Calculated properties

## AlCl3/diamond(111) with 1 ML of H atop the surface C atoms, molecular adsorbate, areal density 1.14 nm⁻²
r2SCAN+rVV10 results
shortest adsorbate-surface Al(ads)···H(surf) contact (non-bonded): 2.36 Å
largest-magnitude change in Al-Cl bond length on adsorption (signed): 0.013 Å